Simulation summary

We ran r2SCAN+rVV10 on CuLu2TlTe4 (space group R3m) and found that its static k value is 18.1.